HSE06 predicts that monoclinic NaSnICl₂ (P2₁/m) has a calculated lowest direct bandgap of 3.58 eV, a calculated E_g (with SOC) of 3.36 eV and a calculated E_g^dir (with SOC) of 3.44 eV.